Q: What does GGA-PBEsol give for Sc3InN4 in C2/c?
A: The me* is 0.40 m_0.

Task: estimate the rSCAN result for InBiSe2 in R3m (+0.5% uniaxial strain along [1-100]).
Answer: me* 0.23 m_0

Task: estimate the r2SCAN+rVV10 result for SrCdS2O8 in R-3 (on the lattice of SrMgS2O8).
Answer: me* 0.59 m_0

Task: estimate the rev-vdW-DF2 result for SiS2 in C222_1.
Answer: me* 1.11 m_0